Simulation summary

Crystal, Space group, Theory, Remark, Result
CuAl3P2Se2(001) surface, P-4m2, r²SCAN, may be polar, surface energy per unit area 1.2 J m⁻²
Cu2MgSiTe4, I-4, r2SCAN+rVV10, -, formation enthalpy -0.3 eV atom⁻¹